Simulation summary

ordered TiS1.25Te0.75 (space group P3m1), uniaxial strain ∥ [11-20]: +2.4%, transverse dimensions constant
functional: HSE06+D3(BJ)
N(E) within ~0.4 eV of E_F: 0.315 states/eV per atom
E_strain: 3.865 meV/atom
σ_uniaxial (tensile > 0): 2.773 GPa

PtSiGe (space group Pmn21)
functional: r2SCAN meta-GGA
N(E) within ~0.4 eV of E_F: 0.343 states/eV per atom
ω_max(Γ) of the simulation cell: 391.4 cm^-1
mixing enthalpy with respect to Pnnm PtGe2 and Pnnm PtSi2: -5.178 meV/atom

Y3MgCa2Te3Se3 (space group Cm)
functional: r2SCAN+SOC
N(E) within ~0.4 eV of E_F: 0.425 states/eV per atom

SnHgCu2S2Te2 (space group C2)
functional: GGA-PBEsol
N(E) within ~0.4 eV of E_F: 0.139 states/eV per atom
VRH shear modulus G: 21.56 GPa
isotropic Young's modulus in the Voigt–Reuss–Hill (VRH) scheme: 57.88 GPa
ω_max(Γ) of the simulation cell: 304.2 cm^-1
Voigt-Reuss-Hill Poisson ratio ν_VRH: 0.342
longitudinal sound speed in the polycrystalline material: 3.745 km/s

CaNi4O8 (calcium nickel oxide) (space group R-3m), -1% [0001] uniaxial strain
functional: PBEsol+SOC
N(E) within ~0.4 eV of E_F: 0.575 states/eV per atom
max. atomic spin moment m_s: 1.300 μ_B
highest atom-resolved orbital moment m_L in absolute value: 0.099 μ_B

B2 FeCo (space group Pm-3m)
functional: r2SCAN+rVV10
N(E) within ~0.4 eV of E_F: 0.433 states/eV per atom
spin polarisation near the Fermi level: -38.34 %
max. atomic spin moment m_s: 3.095 μ_B
measured: ordered moment = 3 μB (CuZn type, for Fe, ordered state)

A15 Zr3Au (space group Pm-3n)
functional: WC
N(E) within ~0.4 eV of E_F: 1.056 states/eV per atom

LaAl3 intermetallic (space group R-3m)
functional: GGA-PBEsol
N(E) within ~0.4 eV of E_F: 0.564 states/eV per atom
energy relative to the P63/mmc phase: 47.94 meV/atom

Sr2Mo4SiGe3C2 (space group I4mm)
functional: GGA-PBEsol
N(E) within ~0.4 eV of E_F: 0.481 states/eV per atom
VRH shear modulus G: 94.45 GPa
isotropic Young's modulus in the Voigt–Reuss–Hill (VRH) scheme: 233.2 GPa
ω_max(Γ) of the simulation cell: 715.5 cm^-1
mixing enthalpy with respect to P4/mmm SrMo2Si2C and P4/mmm SrMo2Ge2C: -0.964 meV/atom
Voigt-Reuss-Hill Poisson ratio ν_VRH: 0.234

CoSi (cobalt silicide) (space group Pnma)
functional: GGA-PBEsol
N(E) within ~0.4 eV of E_F: 0.546 states/eV per atom

ZrMo4VN6 (zirconium molybdenum vanadium nitride) (space group R3), same cell size and shape as ZrNb4VN6
functional: r2SCAN meta-GGA
N(E) within ~0.4 eV of E_F: 0.616 states/eV per atom

ZrNbAl4 intermetallic (space group P6/mmm)
functional: HISS+SOC
N(E) within ~0.4 eV of E_F: 0.575 states/eV per atom
ω_max(Γ) of the simulation cell: 412.4 cm^-1

Ta4Nb4MnFe intermetallic (space group Cmmm)
functional: r2SCAN+rVV10
N(E) within ~0.4 eV of E_F: 0.756 states/eV per atom

ordered Sr0.5Ca0.5Ru2P2 (space group Cmmm)
functional: LAK
N(E) within ~0.4 eV of E_F: 0.288 states/eV per atom

Pd2Al3Sn intermetallic (space group Pn-3m)
functional: DFT-LDA
N(E) within ~0.4 eV of E_F: 0.350 states/eV per atom

Ti4Ga3Si5 (space group Cm)
functional: r2SCAN+SOC
N(E) within ~0.4 eV of E_F: 0.415 states/eV per atom

Ti3WAl2 (space group P4/mmm)
functional: WC
N(E) within ~0.4 eV of E_F: 0.748 states/eV per atom

Ag3Y6Al2In intermetallic (space group Immm), same cell size and shape as Mg3Y6Al2In
functional: vdW-DF2
N(E) within ~0.4 eV of E_F: 0.815 states/eV per atom

Re2NiSn3 intermetallic (space group Cmmm)
functional: r2SCAN meta-GGA
N(E) within ~0.4 eV of E_F: 0.478 states/eV per atom
ω_max(Γ) of the simulation cell: 221.4 cm^-1

CaLaZnIn intermetallic (space group Imm2)
functional: GGA-PBEsol
N(E) within ~0.4 eV of E_F: 0.609 states/eV per atom

1T-CrS2
functional: r2SCAN+SOC
N(E) within ~0.4 eV of E_F: 0.535 states/eV per atom
max. atomic spin moment m_s: 2.686 μ_B
highest atom-resolved orbital moment m_L in absolute value: 0.024 μ_B

Sc9Hf2Zr intermetallic (space group Immm)
functional: r2SCAN meta-GGA
N(E) within ~0.4 eV of E_F: 1.500 states/eV per atom
ω_max(Γ) of the simulation cell: 208.9 cm^-1
mixing enthalpy with respect to I4/mmm Sc3Zr and I4/mmm Sc3Hf: 0.454 meV/atom

RuGe2 (ruthenium germanide) (space group I4/mcm)
functional: HSE06 hybrid DFT
N(E) within ~0.4 eV of E_F: 0.377 states/eV per atom
VRH shear modulus G: 86.17 GPa
isotropic Young's modulus in the Voigt–Reuss–Hill (VRH) scheme: 222.9 GPa
C11: 307.7 GPa
C12: 125.6 GPa
C13: 106.0 GPa

Sn5GeSi3C3 (space group P31m)
functional: GGA-PBEsol
N(E) within ~0.4 eV of E_F: 0.261 states/eV per atom
VRH shear modulus G: 36.54 GPa
isotropic Young's modulus in the Voigt–Reuss–Hill (VRH) scheme: 95.08 GPa
ω_max(Γ) of the simulation cell: 539.1 cm^-1
mixing enthalpy with respect to P3m1 Ge2SiC and P3m1 Sn2SiC: 55.23 meV/atom
Voigt-Reuss-Hill Poisson ratio ν_VRH: 0.301